First-principles data

Within r²SCAN, tetragonal Cu$_{2}$FeSiS$_{4}$ (space group I$\bar{4}$2m, no. 121) (remark: not the ground state) is found to have a net magnetic moment μ of 0.50 μB per atom.